Computed values

Crystal; Symmetry; Theory; Result
KPbHF6; P1; r2SCAN; "electron mass 18° off the a-axis 0.99 m0; me* at 12° from [11−1] 1.2 m0; me* at 11° from [011] 1.3 m0"
Hf6Fe5Ga; Immm; r2SCAN; N(EF) 0.45 per eV per atom